amorphous In-Zn oxide (In:Zn = 1:3), In atom (neighbours O at 2.07, 2.12 and 2.17 Å; H at 1.73 Å; nearest metal Zn at 3.23 Å; 1.73 Å from the defect) at an O vacancy holding one H (charge -1; as H on metal; the missing O was bonded to 3 In and 1 Zn; nearest metals Zn at 1.8 Å, In at 1.9 Å, Zn at 2.0 Å, In at 2.8 Å and In at 3.7 Å) / HSE06 ΔSCF on r2SCAN geometries (remark: not checked against measurements; a learned potential made the glass; it may ionize in a larger cell; metals trap two of the electrons, and in HSE06 such forms are almost never as stable as charge +1; includes a lasting rearrangement of the glass; without the cell's charged background, about 0.2 eV higher per unit of positive charge) / core-level In 3d binding-energy shift (relative to its element's mean in the defect-free film): -0.43 eV
hexagonal lanthana, lanthanum-site nickel, charge -2, spin 1/2, about C1 symmetry, nucleus: La with 7 O at 2.37 to 2.72 Å and 1 Ni at 3.02 Å, 3.02 Å from the atom with the most spin / PBEsol on HSE06 geometries / net spin on the atom (in its Voronoi cell): -0.008 electrons
slab model of the orthorhombic Pca21 ZrO2 (010) surface (free-standing, 6 cation layers), spontaneous polarization along c, 2×1 cell, bare surfaces, 1 Zr replaced by Ti per 54 Å² cell, dopants in the outermost cation plane / r2SCAN+rVV10 (remark: this method missed its lab check) / segregation energy from the film's middle (negative if favorable): -0.496 eV per Ti
F-terminated amorphous HfO2 (6.7 F nm⁻²), surface F atom (bonded to Hf; 1.8 Å below the adsorbate-free surface's top heavy atom) beside intact adsorbed H2S, coverage 0.84 × 10¹⁴ cm⁻² / PBEsol ΔSCF on r2SCAN+rVV10 geometries (remark: its lab check passed, but had no case like this; one small patch, and a learned potential made the glass; the surface is metastable, as it has a lower form) / core-level F 1s binding energy (from the vacuum level of the adsorbate-free surface, calibrated to one measured line): 690.37 eV